Simulation summary

| formula | space group | functional | result | lab value |
|---|---|---|---|---|
| triclinic (BF3)(CF4)2(SeF4) | P1, #1 | r2SCAN+D4 | density 2.45 g/cm³; energy above competing phases 20 meV/atom | - |
| Hf2CTe | P63/mmc | r2SCAN | density 11.74 g/cm³; energy above competing phases 23 meV/atom; cohesive energy 6.59 eV/atom; states at Fermi level 0.18 per eV per atom | - |
| orthorhombic C2ON2 | Pbcn, #60 | r2SCAN | density 3.42 g/cm³; energy above competing phases 449 meV/atom; cohesive energy 5.50 eV/atom | - |
| tetragonal La3Ga2Al3O12 | I4_1/acd, #142 | r2SCAN | density 5.65 g/cm³; energy above competing phases 48 meV/atom; cohesive energy 6.30 eV/atom | - |
| rhombohedral NaGaGeSi2As2 | R3m, #160 | r2SCAN+rVV10 | density 3.99 g/cm³; energy above competing phases 43 meV/atom; cohesive energy 3.68 eV/atom | - |
| tetragonal Ni2Ir2Pt | I4/mmm, #139 | PBEsol | density 18.02 g/cm³; states at Fermi level 1.41 per eV per atom | - |
| Ga2Se5 | C2/m | r2SCAN+rVV10 | density 5.10 g/cm³; energy above competing phases 33 meV/atom; cohesive energy 3.26 eV/atom | - |
| trigonal Zr2N | P-3m1, #164 | r2SCAN | density 6.65 g/cm³; energy above competing phases 38 meV/atom; cohesive energy 6.73 eV/atom; states at Fermi level 0.63 per eV per atom | - |
| LaNbO4 | P21/c | r2SCAN | density 5.95 g/cm³; energy above competing phases 27 meV/atom; cohesive energy 7.02 eV/atom | LaNbO4 (monoclinic, C2/c): density 5.906 g/cm³ (powder, X-ray density, XRD unit cell) |
| trigonal CaTm12H4O11F12 | P3m1, #156 | r2SCAN | density 8.29 g/cm³; energy above competing phases 72 meV/atom | - |
| trigonal Al3B19N16 | P-3m1, #164 | r2SCAN | density 2.21 g/cm³; energy above competing phases 78 meV/atom; cohesive energy 6.52 eV/atom; states at Fermi level 0.04 per eV per atom | - |
| monoclinic AgAuI2 | Cc, #9 | r2SCAN | density 6.53 g/cm³; energy above competing phases 42 meV/atom; cohesive energy 2.38 eV/atom | - |
| LaNiAl2 | Cmmm | PBEsol | density 5.26 g/cm³; energy above competing phases 62 meV/atom; states at Fermi level 0.80 per eV per atom | - |
| tetragonal HoCuAsO | P4/nmm, #129 | r2SCAN | density 8.27 g/cm³; energy above competing phases 22 meV/atom; states at Fermi level 0.42 per eV per atom | - |
| Rb2Cu2TiSe4 | P42/mcm | r2SCAN+rVV10 | density 4.86 g/cm³; energy above competing phases -69 meV/atom; cohesive energy 3.97 eV/atom | - |
| tetragonal YScAl6 | P4/mmm, #123 | r2SCAN | density 3.40 g/cm³; energy above competing phases 22 meV/atom; cohesive energy 4.17 eV/atom; states at Fermi level 0.30 per eV per atom | - |
| hexagonal BaY4Si3O13 | P6_3, #173 | r2SCAN | density 4.85 g/cm³; energy above competing phases 23 meV/atom; cohesive energy 6.84 eV/atom | - |
| trigonal Li7B8C8 | P-3m1, #164 | r2SCAN | density 2.11 g/cm³; energy above competing phases 42 meV/atom; cohesive energy 5.66 eV/atom; states at Fermi level 0.22 per eV per atom | - |
| ordoñezite (ZnSb2O6) | - | r2SCAN | density 6.60 g/cm³; energy above competing phases -117 meV/atom; cohesive energy 4.23 eV/atom | density 6.73 g/cm³ (ordoñezite, calculated from X-ray cell) |
| triclinic YTiO3 | P-1, #2 | r2SCAN+U | density 4.74 g/cm³; energy above competing phases 68 meV/atom | - |
| CdGaAsS | I212121 | r2SCAN+rVV10 | density 5.07 g/cm³; energy above competing phases 71 meV/atom; cohesive energy 3.17 eV/atom | - |
| Cs2SmReN4 | Pmn21 | r2SCAN | density 6.22 g/cm³; energy above competing phases -5 meV/atom | - |
| rhombohedral ScTiN2 | R-3m, #166 | r2SCAN+rVV10 | density 4.90 g/cm³; energy above competing phases -2 meV/atom; cohesive energy 6.83 eV/atom; states at Fermi level 0.32 per eV per atom | - |
| rhombohedral ZrBe4C3 | R-3m, #166 | r2SCAN | density 4.02 g/cm³; energy above competing phases 60 meV/atom; cohesive energy 5.87 eV/atom; states at Fermi level 0.06 per eV per atom | - |
| tetragonal IrV2O6 | P4_2/mnm, #136 | r2SCAN | density 7.18 g/cm³; energy above competing phases 31 meV/atom; cohesive energy 5.78 eV/atom; states at Fermi level 0.11 per eV per atom | - |
| SrSc4O6 | Cmcm | r2SCANh | density 4.58 g/cm³; energy above competing phases 116 meV/atom | - |
| monoclinic SrLaNiH5 | P2_1/m, #11 | r2SCAN | density 4.94 g/cm³; cohesive energy 3.36 eV/atom | - |
| monoclinic ordered HgAs0.5P1.5 | Pc, #7 | r2SCAN+rVV10 | density 6.65 g/cm³; energy above competing phases 26 meV/atom; cohesive energy 2.50 eV/atom | - |
| tetragonal Ag2MgSnTe4 | I-42m, #121 | r2SCAN | density 5.36 g/cm³; energy above competing phases 8 meV/atom; cohesive energy 2.85 eV/atom | - |
| monoclinic Li2Ag4As2TeS7 | Pm, #6 | r2SCAN | density 4.29 g/cm³; cohesive energy 3.08 eV/atom | - |
| tetragonal IrAlGe | P4mm, #99 | r2SCAN | density 10.04 g/cm³; energy above competing phases 274 meV/atom; cohesive energy 5.28 eV/atom; states at Fermi level 0.281 per eV per atom | - |
| tetragonal CaAuSi3 | I4mm, #107 | r2SCAN | density 5.77 g/cm³; energy above competing phases 114 meV/atom; cohesive energy 4.23 eV/atom; states at Fermi level 0.25 per eV per atom | - |